Simulation summary

compound, space group, case, functional, remark, result, experiment
Al2 Ni1, No. 139, "(1 0 0) slab, 8.0 Å thick", mBEEF, -, computed band gap 0.0 eV, -
Rh2 Sc1 Zr1, No. 225, "(1 1 0) slab, 11.4 Å thick", rev-vdW-DF2, -, E_vac − E_F 4.2 eV, -
Au5Ag2In6Sb2, P1, "neutral In-on-Sb antisite (4-fold site), 30-atom cell, from the pure elements", DFT-PBEsol, -, ΔE_f -0.3 eV, -
Ge3 Sc1, No. 63, -, DFT-PBEsol, -, average volume per atom 18 Å^3/atom, -
C2 Hf1 Si2 Ti3, No. 6, "neutral titanium vacancy (VTi) (site 3 of 3), 32-site supercell", DFT-HSE06, -, electronic DOS in a window of about ±0.4 eV centered on the Fermi energy 0.314 states/eV per atom, -
Ag1 Cu2 Pd3, No. 123, "neutral interstitial hydrogen atom (H_i), 24-site supercell", DFT-r2SCAN, -, maximum host-atom displacement Δr_max 0.107 Å, -
H1 Li1 Pd1, No. 123, "(1 1 0) slab, 21.4 Å thick", DFT-HSE06, doubtful, E_vac − E_F 3.3 eV, -
Ge2 Hf1, No. 180, -, HSEsol, -, electronic DOS in a window of about ±0.2 eV centered on the Fermi energy 0.302 states/eV per atom, -
wurtzite ZnS, P63mc, "Mo substituting for Zn, 1 in 18", DFT-r2SCAN, -, energy of substitution 3.7 eV, -
Lu1 O4 V1, No. 15, "yttrium at the vanadium position (Y_V), substituted fraction x = 1/4", DFT-r2SCAN, doubtful, computed largest E_g near the Fermi energy 1.637 eV, undoped Lu1 O4 V1 (I41/amd): band gap = 3.8 eV (single crystal)
Ir2 Ta1 Zr1, No. 123, "(1 1 0) slab, 10.5 Å thick", DFT-PBEsol, -, electronic DOS in a window of about ±0.2 eV centered on the Fermi energy 1.086 states/eV per atom, -
Ti1 V2, No. 194, "(10-10) slab, 8.7 Å thick", r2SCAN+D3(BJ), -, surface formation energy 2.6 J m⁻², -